First-principles data

formula  case  method  remark  Hf 4f XPS binding energy difference (solid vs. Fermi level minus gas-phase HfF₄ vs. vacuum level) [eV]
TiN(001)–amorphous HfO₂–TiN(001) junction with O added at an areal density of 5.2 nm⁻²  Hf atom (bonded to 7 O at 2.04 to 2.27 Å; bonded to the added O; 3.2 Å into the amorphous HfO2 from the electrode's outer plane) at interstitial O (1.5 Å into the amorphous HfO2 from the electrode's outer plane) in a stack  r2SCAN ΔSCF  atoms' shifts narrowly missed their lab check; one small model of the interface; the stack has a lower, rebuilt form; includes a wider rearrangement of the stack; atoms move off their sites; the oxide's binding energies are probably too high  -9.06
amorphous HfO2 between TaN(001) electrodes  Hf atom (bonded to 5 O at 2.02 to 2.81 Å and 1 N at 2.15 Å; 2.3 Å into the amorphous HfO2 from the electrode's outer plane) in a stack  r2SCAN ΔSCF  atoms' shifts narrowly missed their lab check; one small model of the interface; a final state screened by an electron from the metal, up to 1 eV under the poorly screened one; the oxide's binding energies are probably too high  -9.06
amorphous HfO₂ capacitor with Ti₃AlC(001) electrodes  Hf atom (bonded to 5 O at 1.99 to 2.19 Å and 1 Al at 3.22 Å; 2.4 Å into the amorphous HfO2 from the electrode's outer plane) in a stack  PBEsol ΔSCF on r2SCAN geometries  atoms' shifts narrowly missed their lab check; one small model of the interface; the stack's own moments are left out; a final state screened by an electron from the metal, up to 1 eV under the poorly screened one; the oxide's binding energies are probably too high  -8.89